DFT results

formula; symmetry; system; method; cell volume per atom [Å³ per atom]
InN6Sc4Y; P3m1; -; HSE; 12.0
GeInRh2Y; P4/nmm; -; GGA-PBEsol; 18.5
AuCo3In5Sn3; Cm; -; GGA-PBEsol; 20.0
AlAs2In2P; P3m1; under an applied pressure of 1.5 GPa; PET-OMat-S+D3(BJ) (machine-learned potential); 25.0
fcc argon; -; -; optB86b-vdW; 36.9
YPdSn2; P4/nmm; -; r²SCAN; 23.1
C2H3P; Cmc21; at 3 GPa; rVV10; 10.6
C24Cl16N2; P21/c; -; r2SCAN+rVV10; 17.3
Ge3SnTe4; Pmmm; -; PET-OMAD-S (machine-learned potential); 26.9
GaN4Sc2Y; P1; Cm site ordering, fraction of unlike pairs = 46%; r²SCAN; 11.9
AgCr6Se8; R-3; -; DFT-LDA; 16.8
Gd2InZn2; P4/mbm; -; MACE-MPA-0 (machine-learned potential); 23.7